First-principles data

formula  symmetry  case  method  remark  result
SrTiO2Se  Pmm2  at 7.5 GPa  DFT-HSE06  -  calculated minimum direct band gap 2.234 eV
LaScO₃  P3m1  -  PET-OMat-S (machine-learned potential)  doubtful: the cell is unstable against strain in DFT  c11 178.1 GPa; c12 131.9 GPa; c13 58.90 GPa; c33 126.5 GPa; c44 55.52 GPa